compound	space group	functional	remark	magnetization M [μB per atom]
orthorhombic LiK2AsF6	Pmmn	r²SCAN	-	0.0
monoclinic GaGdO2	P21	r²SCAN	the magnetic order is undecided	0.3
triclinic GaCdAsO	P-1	r2SCAN+rVV10	-	0.0
tetragonal PtNi2O4	P4122	r2SCAN+U	-	0.0
orthorhombic MoTi4	Fmmm	r²SCAN	-	0.0
MnFeHfN3	Cmc21	r²SCAN	-	0.0
monoclinic ZrPdF8	C2/c	r2SCAN+rVV10	-	0.0
rhombohedral CrCu4Se5	R-3m	r2SCAN+rVV10	the magnetic order is undecided	0.3